Calculated properties

Task: estimate the r2SCAN+D3(BJ) result for Sr2AgCu3As4 [P-4m2].
Answer: density of states within about 0.4 eV of the Fermi level 0.320 states/eV per atom